* Hf2NbSe2Te4 (P3m1), +1% uniaxial strain along [11-20]: DFT-LDA density of states within about 0.2 eV of the Fermi energy 0.404 states/eV per atom, energy relative to the unstrained structure 0.782 meV atom⁻¹, axial stress under uniaxial loading (tensile positive) 0.964 GPa
* SrAg2S2 (P-3m1): DFT-LDA calculated Eg 0.85 eV
* La4CSeS2 (P2/m): MS-PBEl volume per atom 25.4 Å^3/atom
* AlGaSSe (P3m1, trigonal), -3% equibiaxial strain in (0001), other strain components zero: evGW0@r2SCAN calculated Eg 2.34 eV
* PbTe₂ (I4/mcm, tetragonal): DFT-LDA density of states within about 0.2 eV of the Fermi energy 0.144 states/eV per atom
* rutile iridium oxide, -1.5% [001] uniaxial strain: HSE06 hybrid DFT density of states within about 0.2 eV of the Fermi energy 0.383 states/eV per atom
* ordered Mg₀.₅Zn₀.₅S (P3m1, trigonal), +1% [1-100] uniaxial strain: vdW-DF-cx volume per atom 21.7 Å^3/atom
* Br₂I₂In₂Pb (C2/m, monoclinic), (100) in-plane biaxial strain of +2.4%: M05 calculated direct band gap 3.128 eV
* PdPtRu₂ (P4/mmm, tetragonal), fixed Fe₂PtPd cell: SevenNet-0 (machine-learned potential) lowest zone-centre optic mode frequency (negative when imaginary) -160.2 1/cm
* Cd₂S₃SeSn₂ (R3m, rhombohedral): optB88-vdW bulk elastic modulus 58 GPa
* YCuIn (C2/m): r2SCAN meta-GGA density of states within about 0.2 eV of the Fermi energy 0.511 states/eV per atom, intraband plasma frequency ωp (isotropic average) 3.959 eV, directionally averaged resistivity–mean free path product 16.79 10⁻¹⁶ Ω m²
* 2H-tungsten diselenide, under +3% shear between [11-20] and [0001]: HSE06+D3 lowest zone-centre optic mode frequency (negative when imaginary) 18.07 1/cm
* CuIr₂Ta (I4/mmm, tetragonal): r2SCAN meta-GGA a 4.013 Å, c-axis lattice parameter 7.176 Å, D_calc 18.07 g/cm^3, avg. NN distance rNN 2.692 Å
* RbScO2 (P63/mmc), +1% uniaxial strain along [1-100]: DFT (PBEsol) ε(0) 18.9
* TiCuAl2 (P4/mmm): RPA@r2SCAN ΔEf -0.38 eV/atom
* CuAuIn4 (P4/mmm): DFT (PBEsol) density of states within about 0.2 eV of the Fermi energy 0.334 states/eV per atom, intraband plasma frequency ωp (isotropic average) 7.396 eV, basal-plane Drude plasma energy ħω_p 7.437 eV, ħω_p,c 7.313 eV, directionally averaged resistivity–mean free path product 10.94 10⁻¹⁶ Ω m², product of resistivity and electron mean free path in the ab plane 10.90 10⁻¹⁶ Ω m²
* BaAg3Sn (Fmm2): r2SCAN meta-GGA volume per atom 26.1 Å^3/atom
* CdO₄Sn₃ (Amm2, orthorhombic): r2SCAN meta-GGA (remark: doubtful: it includes the strain energy of another functional's geometry) ΔEf -1.32 eV/atom
* Cs2Sn2Te5S (P1): DFT (PBEsol) volume per atom 39.4 Å^3/atom
* Mg2CdZn2S5 (I-4m2): DFT-LDA volume per atom 21.2 Å^3/atom
* AlGe₂LaPt (I4mm, tetragonal), fixed LaPtGe₂Si cell: AM05 density of states within about 0.2 eV of the Fermi energy 0.377 states/eV per atom
* NaRbS₂Zn (P3m1, trigonal): r2SCAN meta-GGA calculated Eg 1.42 eV
* Al₄Co₃Ir (P4/mmm, tetragonal): r2SCAN meta-GGA (remark: without LO-TO splitting) ω_max(Γ) 439 1/cm
* InAl3P3Sb (P3m1): PBE0 volume per atom 23.8 Å^3/atom